O1 Pd2 Zr4 (Fd3̄m) by SevenNet-l3i5 (machine-learned potential) → heat of formation -1.15 eV atom⁻¹
LiCuS (P63/mmc), (11-20) surface, 5.8 Å film by revPBE+D3(BJ) → IP 5.14 eV
(100) As2 Fe1 Mo1 surface (Pmn2₁), 5.0 Å film by PBE → mean distance to the closest neighbouring atom 2.313 Å, geometric slab thickness excluding atomic radii 4.444 Å, smallest interatomic separation 2.250 Å
LiBeBO3 (P-1), (010) surface, 4.0 Å film by HSE06@PBE → calculated smallest direct gap 6.118 eV
Hf3 S1 Se5 (R3), 2D sheet, 2 layers by HSE06@PBE → IP 6.09 eV
In1 N1 Ti1 Zr1 (P6̄m2) by SevenNet-0 (machine-learned potential) → bulk elastic modulus 141 GPa
Pb2 S1 Se1 (P4/mmm) by PBE → isotropic shear modulus μ (Hill approximation) 27.89 GPa, polycrystalline Young's modulus (Hill) 70.38 GPa, mixing energy relative to PbSe and PbS in the Fm3̄m structure 12.82 meV/atom, ν (Hill average) 0.262, speed of sound (longitudinal, polycrystalline) 3.370 km/s, transverse sound velocity vt of the polycrystalline aggregate 1.915 km/s
BaSeS (Cc) by SevenNet-0+D3(BJ) (machine-learned potential) → isotropic shear modulus μ (Hill approximation) 6.93 GPa, polycrystalline Young's modulus (Hill) 19.43 GPa
(100) rutile vanadium dioxide surface (P4₂/mnm), 11.5 Å film by PBE → E_vac − EF 5.81 eV [measured: VO2 (P21/c): work function 4.81 eV]
Nb1 Se8 W3 (Pm) by rev-vdW-DF2 → DOS within ~0.4 eV of EF 0.364 states/eV per atom
AgCu2 (P-3m1) by SCAN (remark: doubtful) → DOS within ~0.4 eV of EF 0.286 states/eV per atom
(111) L12 LiAl₃ surface, 7.0 Å film by PBE+D3 (remark: doubtful) → DOS within ~0.2 eV of EF 0.448 states/eV per atom
Se3 Te1 W2 (Pmn2₁), 2D sheet, 1 layer by r2SCAN (remark: doubtful: it includes the strain energy of another functional's geometry) → heat of formation -0.46 eV atom⁻¹
As4 S3 Se3 (Cm), 2D sheet, 3 layers by PBE+D3(BJ) (remark: doubtful) → IP 4.79 eV
ZrRuNiSi2 (I-4m2), neutral Ni vacancy, 25-atom cell, from the pure elements by PBE → ΔEf 2.20 eV
Al1 O4 Sc1 Zn1 (R3m) by PBEsol (remark: without LO-TO splitting) → top zone-centre optical mode 693 cm⁻¹
C5 Ge1 Sn6 (P3m1), C-site B (site 5 of 5), 1 in 15 by r2SCAN (remark: doubtful: it includes the strain energy of another functional's geometry) → ΔE_sub -1.07 eV
(001) Ge2 Mg6 Si1 surface (Immm), 6.7 Å film by PET-OMAD-S (machine-learned potential) → surface energy γ 0.86 J/m2
(101̄0) Mg1 O2 Zn1 surface (R3̄m), 4.4 Å film by HSE06@PBE → IP 5.60 eV
Zn2CdO3 (Cmc21), (100) surface, 15.4 Å film by r2SCAN+D4 → electron affinity 5.50 eV
wurtzite aluminum arsenide by r2SCAN+D3(BJ) → calculated width of the largest electronic gap close to EF 2.120 eV, calculated HOMO-LUMO energy gap ΔEHL 2.120 eV [measured: AlAs (cubic, F-43m): band gap 2.16 eV (indirect)]
(001) rock-salt rubidium fluoride surface, 23.0 Å film by SevenNet-0+D3(BJ) (machine-learned potential) → surface energy γ 0.28 J/m2
Ge7 Si5 (P3m1), Si-site In (site 1 of 5), 1 in 15 by WC → calculated width of the largest electronic gap close to EF 0.279 eV, calculated HOMO-LUMO energy gap ΔEHL 0.000 eV
(112̄0) Al4 Ni1 Ru1 surface (R3̄m), 6.1 Å film by LDA → E_vac − EF 4.58 eV